Compound & Method & d_TS(C-H), breaking bond [Å] & Transition-state imaginary-mode wavenumber with immobile slab atoms, sign dropped [cm-1] & net charge on the adsorbate at the saddle point (Bader partitioning) [e] & Zero-point energy correction to the forward activation energy [eV] \\
\hline
surface reaction CH2CHCO_ads → CH2CCO_ads + H_ads on single-crystal Rh(111) & rev-vdW-DF2 & 1.56 & 806 & -0.25 & -0.15 \\
the reaction cyclo[CH2CH2CH2CH2CH2CH2]* → cyclo[CH2CH2CH2CH2CH2CH]* + H* on Ru/Si-terminated CsCl-type RuSi(110) & rev-vdW-DF2 & 1.88 & 256 & -0.19 & -0.12 \\
elementary step CH2CHCHC* + * → CHCHCHC* + H* on θ-CuAl2(001) with Al termination & rev-vdW-DF2 & 1.95 & 735 & -2.97 & -0.16 \\
*CH3CHCHC → *CH3CCHC + *H on the Al/Ir-terminated IrAl(110) facet & rev-vdW-DF2 & 1.54 & 848 & -1.30 & -0.17 \\